r2SCAN run on low-density amorphous InGaZnO4 (5.53 g/cm³), O atom (bonded to 3 In and 1 Zn at 1.92 to 2.37 Å), quenched, defect-free, sample ID 7 (remark: such values missed their lab check; a learned potential made the glass) finished: ¹⁷O quadrupole coupling C_Q (eQV_zz/h) = -2.65 MHz, η (EFG) = 0.72